First-principles data

According to DFT (PBEsol), nitratine (NaNO₃) (R-3c, No. 167) ((0001) biaxial strain, ε = -2.4%) has an ε(0) of 5.9. When unstrained NaNO3 (R-3c) is measured, the static permittivity is 6.85 (at 166 kHz).
According to DFT (PBE), Ti₃V₃C₄ (P3m1, No. 156) has a DOS within ~0.2 eV of E_F of 0.483 states/eV per atom, a spin polarization near the Fermi level of 14.96 % and a largest local spin magnetic moment μ_spin of 0.654 Bohr magnetons.
At the DFT (PBEsol) level, PbAg₂O₂ (I4₁/amd, No. 141) (remark: without LO-TO splitting) shows a top zone-centre optical mode of 520 1/cm.
At the MEAM (force field) level, NiFe (P4/mmm) (+4.5% shear strain between [001] and [110]) shows an energy difference ΔE with respect to the unstrained lattice of 6.329 meV atom⁻¹ and a tangential stress of 3.962 GPa.